We ran RPBE ΔSCF on r2SCAN+rVV10 geometries on a C atom (bonded to 3 H and C) of intact adsorbed EtCOOH on bare Co(0001) (coverage 1.19 per nm²) (remark: not checked against measurements; the hole is probably overscreened in this small cell) and found that its C 1s core-level shift vs. C bonded to 3 H and C in gaseous propanoic acid (adsorbate-free surface work function added) is -0.70 eV.
We ran HISS + one-dimensional multiphonon theory with HSE06 coupling on a vacancy on the Ti sublattice (VTi) in rutile titania (total magnetization (μB): 0 for q = -2, 1 for q = -3, metastable minimum for q = -3) (remark: one charge is never the lowest (negative U); depends on the cell's size; from an extrapolated curve; such values missed their lab check badly, and real capture can be far faster) and found that its electron capture cross section by direct multiphonon emission at 300 K for the defect in charge state -2 is 9.1e-15 cm².